According to hybrid DFT (HSE06), Sr3SnH2 (Cmcm) has a theoretical band gap of 0.57 eV. At the r2SCAN+rVV10 level, hexagonal RbMgAs (#194) shows a bulk modulus of 28 GPa. At the hybrid DFT (HSE06) level, rhombohedral potassium hexafluoroarsenate (#148) shows a theoretical band gap of 8.24 eV. According to DFT (r2SCAN), orthorhombic La₃Rh₃CdPb₂ (#38) has a volume of 23.8 Å³/atom.